Simulation summary

Calculations on PtNi3Ge2Si2 (space group Pm) (+1% uniaxial strain along [010]) with LDA yield a N(E) within ~0.4 eV of EF of 0.299 states/eV per atom.